[PBEsol+D3] monoclinic Ga5Al2As5Sb2 in Cm, V_Sb^× defect (next to 3 Al and 1 Ga), 42-atom simulation cell (remark: doubtful: the moment doesn't fit the electron count, so bands are partly filled on this k-mesh): M_tot per cell = 0.666 Bohr magnetons, maximum atom-resolved spin moment = 0.051 Bohr magnetons
[DFT (r2SCAN)] tetragonal KIn2ClBr2(110) in I4/mmm, film thickness 12.9 Å: ionisation energy = 5.2 eV
[DFT (r2SCAN)] Sc2ZrN3 in P-3m1: volume = 12 Å3/atom
[BEEF-vdW] triclinic W2Sn2Te5S3 in P1 (remark: doubtful: it includes the strain energy of another functional's geometry): mixing energy relative to WSnTe4 and WSnS4 in the Cm structure = -12.85 meV/atom
[DFT-PBEsol] monoclinic InGa2AlAs4 in C2/m, V_In^× defect, 32-atom simulation cell: largest atomic shift in the host crystal = 0.523 Å
[DFT-PBEsol] tetragonal Pb5S3Se2 in I4/mmm: softest optical mode frequency at q = 0 (negative if unstable) = 22.57 cm^-1
[DFT (r2SCAN)] tetragonal Hf3ZrFe4 in P4/mmm, Os_Fe defect (next to 4 Hf and 4 Zr), substitution level 1/16: energy of substitution = -1.2 eV
[DFT (r2SCAN)] monoclinic Cu5CoPt2Ni6 in Cm (remark: doubtful): ΔEf = 0.0 eV per atom
[vdW-DF2] tetragonal Sc4Rh5In(101) in P4/mmm, film thickness 12.6 Å: E_vac − EF = 3.1 eV
[DFT (LDA)] Al3PAs2 in C2, (100) surface, 11.9 Å film: ionisation energy = 5.6 eV
[DFT (r2SCAN)] orthorhombic CoNi5(010) in Cmmm, film thickness 10.4 Å: specific surface energy = 2.5 J/m2
[hybrid DFT (HSE06)] tetragonal Zr2PtPdCu2In2 in P-4m2, V_In^× defect, 32-atom simulation cell, with respect to the elemental phases (remark: doubtful: it includes the strain energy of another functional's geometry): ΔEf = 2.2 eV
[r²SCAN+rVV10] hexagonal V2W3N5 in P-6m2, neutral vanadium on the tungsten site (site 2 of 2), 40-atom simulation cell: DOS near EF (about ±0.4 eV) = 0.408 states/eV per atom
[DFT (LDA)] tetragonal Mn2CuGe in P4/mmm, V_Ge^× defect, 32-atom simulation cell (remark: doubtful): M_tot per cell = 44.91 Bohr magnetons
[mTASK] Cu2ZnGa2Se3S2 in Cm: directionally averaged hole effective mass (harmonic mean) = 0.548 m_e, median of the optical transition energies = 6.404 eV
[hybrid DFT (HSE06)] monoclinic Ag3Br3Cl2 in Cm: DOS near EF (about ±0.4 eV) = 0.251 states/eV per atom
[DFT-PBEsol] Mo2GaC MAX phase, Zn_Ga defect, substitution level 1/8: DOS near EF (about ±0.4 eV) = 0.567 states/eV per atom
[AM05] Zr5AlSn3 in P63/mcm: DOS near EF (about ±0.4 eV) = 0.670 states/eV per atom
[M11] monoclinic indium sesquitelluride in Cm: calculated maximum gap around the Fermi energy = 5.279 eV, calculated energy gap between occupied and unoccupied states = 5.279 eV [experiment: In2Te3 (high-temperature, sphalerite, F-43m): band gap = 1.04 eV (298 K)]
[hybrid DFT (HSE06)] tetragonal Sr2Cu4GaSn3 in P-4m2, Ga_Sn^× defect (4-fold site), 30-atom simulation cell: DOS near EF (about ±0.4 eV) = 0.361 states/eV per atom
[MS-PBEl] orthorhombic CaLa2Ni2 in Cmmm (remark: doubtful: it includes the strain energy of another functional's geometry): ΔEf = -0.2 eV per atom
[SCAN0] triclinic copper(II) tantalate in P-1 (remark: doubtful: the cells may differ in a second way, such as a distortion that only some of them made, so their differences needn't come from the stated change): calculated Eg = 5.2 eV [experiment: CuTa2O6 (phase not stated): band gap = 2.4 eV]
[DFT (LDA)] hexagonal Sc6AgTe2 in P-62m, Ag_Sc^× defect (4-fold site), 27-atom simulation cell: DOS near EF (about ±0.4 eV) = 1.089 states/eV per atom
[DFT-PBEsol] tetragonal Zr2Pd2Ag2InAl in P-4m2, Sn_In defect, substitution level 1/4: DOS near EF (about ±0.4 eV) = 0.381 states/eV per atom